First-principles data

Within DFT (r2SCAN), Mg3Ag4Ge (I4/mmm) is found to have an average QTAIM atomic volume of Mg of 6.2 Å³, an average QTAIM atomic volume of Ag of 25.5 Å³ and an average QTAIM atomic volume of Ge of 21.4 Å³. Within r²SCAN+rVV10, RbGeVSe$_{3}$ (P2$_{1}$/m) is found to have an electron band mass of 5.10 mₑ. Ni$_{2}$Rh$_{9}$Cu (P4/mmm) was studied in DFT (r2SCAN), where its μ_0M_s equals 0.52 T and its Fermi-level spin polarization equals -37 %. Within r²SCAN shifted to the HSE06 gap, Na$_{3}$Al(HPO$_{4}$)(PO$_{4}$)(OH) (C2/m) is found to have an energy at which direct absorption first reaches 1 per micrometre of 7.94 eV, a theoretical blueshift of the absorption onset from the bandgap of 1.46 eV, an energy at which direct absorption first reaches 10 per micrometre of 8.53 eV, an optical absorption coefficient for vertical transitions at a wavelength of 589 nm of 0.00 per μm and a limiting efficiency of a 0.5-micrometre-thick solar cell based on the direct absorption spectrum of 0.0 %.